At the r2SCAN meta-GGA level, a Ga atom (bonded to 4 O; 3.79 Å from the defect) at an O vacancy (charge 0; the missing O was bonded to 1 Ga and 3 Zn; nearest metals Zn at 1.7 Å, Ga at 1.8 Å, Zn at 2.2 Å, Zn at 3.3 Å and Zn at 3.5 Å) in low-density a-InGaZnO4 model with ρ = 5.53 g·cm⁻³ (remark: such values missed their lab check; a learned potential made the glass) shows a NQCC C_Q for Ga-71 of 12.1 MHz and a quadrupole asymmetry parameter η of 0.72.
At the rev-vdW-DF2//r²SCAN+rVV10 level, the reaction HCl(g) → Cl(surface) + 1/2 H2(g) on initially bare Cu(111), after adsorbing 18.2 Cl per nm² (0.66 nm² cell) (remark: r2SCAN+rVV10 missed its lab check; a rebuilt layer, which a real surface needn't reach; r2SCAN+rVV10's magnetism here may be an artefact) shows a ΔEr averaged over coverage from 0 to this value of -0.44 eV.
According to LAK on r²SCAN geometries, an O atom (bonded to 2 Ga and 2 Zn; 3.49 Å from the defect) at interstitial H (charge +1; as a hydroxyl; nearest metals Zn at 2.3 Å, Ga at 2.4 Å, Ga at 2.8 Å, Zn at 3.0 Å and Zn at 3.1 Å) in amorphous gallium zinc oxide with an atomic Ga:Zn ratio of 1:2 (remark: such values missed their lab check; a learned potential made the glass; includes a lasting rearrangement of the glass) has an oxygen-17 quadrupolar coupling C_Q of 3.65 MHz.
According to HSE06 + one-dimensional multiphonon theory, the O self-interstitial (O_i) in m-HfO2 (spin magnetic moments of 1 and 0 μB in charge states +1 and 0, respectively) (remark: one vibration describes it poorly; the host also self-traps holes; from an extrapolated curve; near or past the s-wave limit, so it only shows fast capture; such values missed their lab check badly, and real capture can be far faster) has a hole-capture cross section of the 0 charge state at 300 K, direct multiphonon process of 4.7e-15 cm², a hole-capture cross section of the 0 charge state at 150 K, direct multiphonon process of 4.7e-15 cm², a hole-capture cross section of the 0 charge state at 450 K, direct multiphonon process of 4.8e-15 cm², a Cp (300 K, direct multiphonon capture, defect charge q = 0 before capture) of 3.1e-08 cm³/s and an apparent activation energy Eσ for hole capture at charge 0, from the cross-section near 300 K of 0.00 eV.
At the RPBE//r²SCAN+rVV10 level, the etch step *NbCl2 + *Cl → NbCl3(g) (the Nb is an adatom, and takes Cl from the terrace) on Nb(110) at a terrace loading of 0.8 Cl/nm² (A = 1.23 nm² per surface cell) (remark: not checked against measurements; a higher saddle may lie on the way; the saddle may be that of another motion) shows a ΔE‡ of 0.53 eV and a backward barrier from the adsorbed product state of 0.07 eV.
According to ωB97M-V//ωB97X-D3(BJ), the vapor-phase elimination of atomic I from GeBrI to give GeBr (remark: not checked against measurements) has a bond dissociation energy at 0 K of 2.61 eV.
At the optB88-vdW//rev-vdW-DF2 level, O3 adsorbed on Rh(111) already carrying 9.9 O adatoms per square nanometre (lateral cell area: 1.01 nm²) (remark: the same calculation in rev-vdW-DF2 missed its lab check on clean surfaces; the layer rearranges into a higher form than its reference, and a lower one may exist; it may split as it lands; the search may have missed a lower arrangement of the layer) shows an adsorbate binding energy (negative = attractive) of -1.28 eV.
At the r²SCAN+rVV10 level, the reaction O-H* + MgCp2 → O-Mg(C5H5)* + CpH (first ligand exchange) on hydroxylated MgO(111) whose bridging OH density is 13.1 nm⁻² (lateral cell area of 0.91 nm²) (remark: this method missed its lab check on barriers; a higher saddle may lie on the way; crowded by its periodic images) shows an activation energy from the adsorbed state of 0.90 eV, a transition state energy with respect to the isolated reactants of -0.60 eV, a backward barrier from the adsorbed products of 0.57 eV and an overall energy barrier including desorption (largest rise from any state to a later one) of 0.90 eV.
At the TASK level, missing N atom near the interface of a Si2N2O film on Si(001) (0.7 Å deep in the a-Si2N2O layer measured from interface 2, bonded to 3 Si) (remark: one site in one model; a metastable level in HSE06; the defect moves or rebonds away from this site; the same calculation in HSE06 missed its lab check) shows an ε(0/-1) − E_VBM, Si of 0.85 eV.
At the r2SCAN meta-GGA level, ZrN (Fm-3m) (fully relaxed (001)[110] shear deformation) shows a lowest phonon frequency at 24.5% shear strain (small-supercell wavevectors, translational modes excluded, negative if imaginary) of 2.35 THz.
According to DFT (PBEsol), a single Cu adatom on Ta(110) with Ni in a quarter of its top layer (remark: the added element's arrangement is assumed) has a d_min(adatom–Ta) at the saddle point of the lowest-energy hopping path of 2.49 angstrom, a height above the topmost atom of the clean surface at the saddle point of the lowest-barrier hop of 2.03 angstrom, a Bader charge at the saddle point of the lowest-barrier hop of -0.35 e and an unsigned Hirshfeld spin moment of the adatom in the transition state for the easiest hop of 0.00 Bohr magnetons.
At the HSE06 hybrid DFT level, N on Se's site in free-standing monolayer WSe2 (2H) under 4% biaxial tension (remark: such values missed their lab check) shows an acceptor level (0/1−) above Ev of 0.91 eV, an acceptor level (0/1−) below Ec of 0.57 eV and an absolute (0/-1) transition level (vacuum level = 0) of -4.68 eV.
At the ωB97M-V//ωB97X-D3(BJ) level, gaseous As(NH2)2 (name: diamidoarsenic) shows a cation relaxation energy (E_relaxed − E_neutral geometry) of -0.71 eV.
At the r²SCAN+rVV10 level, one Sn atom on free-standing monolayer GaS with one S vacancy in the upper face (where it lands from above) shows a Bader charge of Sn of 0.20 e, a μ_Sn (Hirshfeld) of 0.76 Bohr magnetons, a total spin moment M_tot of 2 Bohr magnetons and a r_min(Sn–Ga) of 2.83 angstrom.
At the DFT (PBEsol) level, rock salt Ga0.75Sc0.25N with compensating vacancies on 4.17% of the cation sites and compensating vacancies on 4.17% of the N sites (relaxed lattice parameters and positions (zero stress), one Ga34Sc12N46 SQS, no configurational averaging) (remark: the same calculation in r2SCAN+rVV10 missed its lab check) shows a ΔE vs. wurtzite (B4) of 329.5 meV per formula unit.
According to rev-vdW-DF2, the reaction TaNI2* + H* → TaNI* + HI* on N-terminated ε-TaN(10-11) (remark: this method missed its lab check; only an estimate, as no saddle converged) has an activation barrier with respect to the separately adsorbed reactants of 2.48 eV.
At the transition-state theory on ωB97M-V//r²SCAN+rVV10 level, the reaction Ru(tmm)(CO)2* + H2 → RuH(CO)2(tmm·H)* (and then RuC6H8O2 leaves to the gas) on amorphous Si3N4 with 4.3 NH2 and 4.3 NH per nm², carrying the product of Ru(tmm)(CO)3 → Ru(tmm)(CO)2* + CO (1.16 nm² cell, gas at 10 Pa) (remark: not checked against measurements; an upper limit; its edge-sharing tetrahedra may be unusually reactive; one patch of a glass that a learned potential made; the slab has a lower form) shows a common logarithm of the net per-site reaction rate in s⁻¹ at 150 °C, competition from other reactions ignored of -8.0, a common logarithm of the net per-site reaction rate in s⁻¹ at 250 °C, competition from other reactions ignored of -5.8, a common logarithm of the net per-site reaction rate in s⁻¹ at 350 °C, competition from other reactions ignored of -4.2 and a common logarithm of the net per-site reaction rate in s⁻¹ at 450 °C, competition from other reactions ignored of -3.1.
At the r²SCAN+rVV10//rev-vdW-DF2 level, the elementary step Mo(NH2)I* → MoI* + NH2* on the Mo/N termination of β-Mo2N(001) (remark: this method puts whole depositions too far uphill; the program warned about an electronic state) shows a reaction energy relative to isolated adsorbed species, without coadsorbate interactions of 0.75 eV.
At the DFT (PBEsol) level, the band of the antisymmetric deformation of CH3 bonded to N (4 modes per cell) at the reacting site after the step O-H* + SiMe2(NMe2)2 → O-SiMe2(NMe2)* + HNMe2 on hydroxylated α-cristobalite SiO2(101) (single silanols, 4.9 OH/nm²) (A_cell = 1.6 nm²) (remark: not checked against measurements; the product may have lower forms; rough, from few k-points) shows an absolute IR intensity A per cell (E ∥ surface, both directions summed) of 56 km/mol.
At the r²SCAN-D4//ωB97X-D3(BJ) level, gaseous SnFI3 (name: fluorotriiodotin) (remark: not checked against measurements) shows a vertical ionization energy of 9.31 eV, an adiabatic ionization potential of 9.38 eV and an EA_ad of 2.92 eV.
At the r²SCAN+rVV10 level, SiH3(NMe2) adsorbed on Si(100)-(2×1), with one OH and one H on each dimer, and every OH on the same side of the row (molecularly adsorbed at 0.85 per nm²) shows a net Bader charge of the adsorbate of 0.07 e and a vacuum energy level shift on adsorption of -0.37 eV.
At the r2SCAN meta-GGA level, a Ga atom (bonded to 4 O; 3.11 Å from the defect) at interstitial H (charge -1; as H on metal; nearest metals In at 1.8 Å, In at 2.0 Å, Ga at 2.8 Å, In at 3.0 Å and Ga at 3.1 Å) in amorphous indium gallium oxide with an atomic In:Ga ratio of 3:1 (remark: such values missed their lab check; a learned potential made the glass; usually not the lowest form at this charge) shows a NQCC C_Q for Ga-71 of 17.1 MHz and a quadrupole asymmetry parameter η of 0.79.
At the LAK on r²SCAN geometries level, an H that isn't a hydroxyl's at an O vacancy holding one H (charge 0; with one electron trapped on metals) in a-In–Ga–Zn–O with cation ratio In:Ga:Zn = 2:1:2 (remark: not checked against measurements; a learned potential made the glass; such forms are almost never the stable ones; most sites may ionize in a larger cell) shows an average isotropic ¹H HFCC for 5 sites of 59 MHz, a lowest ¹H A_iso among 5 sites of -4 MHz, a max. a_iso(¹H) over 5 sites of 106 MHz and a spread (1 s.d.) of the isotropic hyperfine constant a_iso of ¹H among 5 sites of 46 MHz.
At the binary-encounter-Bethe (BEB) theory on Hartree-Fock orbitals with an ωB97M-V threshold level, gaseous ZnEt2(py) (name: diethyl(pyridine)zinc) (remark: not checked against measurements) shows a total cross section for ionization by electron impact at 8 eV of 0.0385 Å², a total cross section for ionization by electron impact at 10 eV of 0.548 Å², a total cross section for ionization by electron impact at 12 eV of 1.58 Å², a total cross section for ionization by electron impact at 15 eV of 4.11 Å², a total cross section for ionization by electron impact at 20 eV of 9.47 Å² and a total cross section for ionization by electron impact at 30 eV of 17.5 Å².
According to LC-ωPBE-D3(BJ)/SMD//B3LYP-D4, the wet-chemical oxidation of the Si-H bond in a Si(SiH3)F2-H cluster representing silicon by aqueous HO2⁻ (3 additional explicit waters, etchant concentration 1 mol L⁻¹, via a stepwise oxidation mechanism, not the lowest route located) (remark: this method missed its lab check; rough, as a constrained structure stands in for a saddle) has an effective activation Gibbs energy at 25 °C (maximum rise above the lowest preceding minimum, reactants included) of 89.2 kJ mol⁻¹.
According to transition-state theory on r²SCAN+rVV10, butanoic acid adsorbed on pristine Mo(110) (slab cell with a surface area of 1.12 nm²) has an activation energy for molecular desorption from the Arrhenius equation at 250 °C of 2.03 eV, a log10 of the attempt frequency for molecular desorption in s⁻¹ at 250 °C of 18.5, a log10 of the molecular desorption rate constant in s⁻¹ at 150 °C of -5.8, a log10 of the molecular desorption rate constant in s⁻¹ at 250 °C of -1.1, a log10 of the molecular desorption rate constant in s⁻¹ at 350 °C of 2.0 and a log10 of the molecular desorption rate constant in s⁻¹ at 450 °C of 4.2.
According to r²SCAN-D4//ωB97X-D3(BJ), the gas-phase DEA channel CH2FCHF2 + e⁻ → CHF2CH2⁻ (as loosely bound fragments) + F (parent molecule: 1,1,2-trifluoroethane) (remark: not checked against measurements) has a thermochemical onset at 0 K of 2.90 eV.
At the LAK on r²SCAN geometries level, an O atom (bonded to 4 In; 3.19 Å from the defect) at an O vacancy holding one H (charge +1; as H on metal; the missing O was bonded to 1 In, 2 Ga and 1 Zn; nearest metals Ga at 1.8 Å, In at 2.0 Å, Ga at 2.5 Å, Zn at 2.6 Å and Ga at 3.7 Å) in amorphous In-Ga-Zn oxide (In:Ga:Zn = 1:2:1) (remark: such values missed their lab check; a learned potential made the glass) shows an oxygen-17 quadrupolar coupling C_Q of 1.55 MHz.
At the DFT-LDA level, Ce-substituted Pca2₁ HfO2, 25% of cation sites (σ = 0, Hf24Ce8O64 SQS (one configuration), homogeneous P reversal through Pbcm, O anions traversing the metal planes) (remark: the same calculation in r2SCAN+rVV10 missed its lab check; real films switch at far lower fields) shows an ideal coercive field from the steepest point of the switching energy profile, forward of 15.4 MV/cm and an intrinsic coercive field from max. dE/dP along the path, backward switching of 15.3 MV/cm.
According to HSE06 on r²SCAN geometries, an In atom (neighbours O at 2.01, 2.11, 2.22, 2.34 and 2.37 Å; nearest metal Ga at 2.94 Å; 2.32 Å from the defect) at an O vacancy (charge +1; the missing O was bonded to 3 In and 1 Ga; nearest metals Ga at 1.9 Å, In at 2.3 Å, In at 2.6 Å, In at 2.6 Å and Ga at 3.2 Å) in a-In–Ga–Zn–O with cation ratio In:Ga:Zn = 1:4:1 (remark: a learned potential made the glass; this form is never the stable one in HSE06) has an atomic s spin population ρs in the PAW sphere of 0.028 electrons, an atomic p spin population (PAW sphere) of 0.014 electrons and a nd↑ − nd↓ in the atom's PAW sphere of 0.005 electrons.
According to rev-vdW-DF2, AlCl adsorbed on Co(0001) has an adsorption zero-point energy difference, adsorbed minus free state of 0.04 eV, a net Bader charge of the adsorbate of 0.82 e, a ΔΦ_ads at an area of 0.85 nm² per adsorbate of 0.28 eV and a highest harmonic vibrational frequency of the adsorbate of 565 cm^-1.
According to r2SCAN meta-GGA, V_O plus 2 N replacing 2 neighboring O, near the a-Al2O3/a-InGaZnO4 heterointerface (within non-crystalline InGaZnO4, 0.2 Å from interface no. 1) (remark: one site in one model; a metastable level in HSE06; the same calculation in HSE06 missed its lab check) has a defect level (+1/0) above EV of a-InGaZnO4 of 1.02 eV.